## CaF2-type nickel disilicide
PBE results
remark: doubtful: it includes the strain energy of another functional's geometry
ΔHf: -0.31 eV atom⁻¹
observed: formation enthalpy -94.2 kJ/mol (298 K)

## dilithium hexafluorozirconate (Li₂ZrF₆) (space group P-31m)
PBEsol results
ΔHf: -3.44 eV atom⁻¹